First-principles data

According to PET-MAD-S 1.6 (machine-learned potential), triclinic K3ZnF6 (P-1) (+3% (001) biaxial strain) has a wavenumber of the lowest-lying optical phonon at the Brillouin zone centre (negative if imaginary) of 26.94 cm^-1.